- α-quartz SiO2(10-10) with 7.6 vicinal silanols per nm², reaction O-H* + Si2Cl6 → O-Si(SiCl3)Cl2* + HCl (first ligand exchange; SiCl3 = trichlorosilyl), cell area 1.31 nm²: transition-state theory on rev-vdW-DF2//r²SCAN+rVV10 (remark: r2SCAN+rVV10 missed its lab check on barriers) log10 of the rate constant of crossing the barrier in s⁻¹ (from the adsorbed state, 300 °C) 6.1, log10 of the rate constant of crossing the barrier in s⁻¹ (from the adsorbed state, 400 °C) 7.0